Simulation summary

compound; space group; theory; remark; e21 coefficient [C/m2]; e22 coefficient [C/m2]; e23 coefficient [C/m2]; e24 coefficient [C/m2]; e25 coefficient [C/m2]; e26 coefficient [C/m2]
PSSb; P1; r2SCAN+rVV10 and r2SCAN; signs depend on the cell's orientation; -0.01; -0.20; 0.00; 0.07; 0.17; 0.09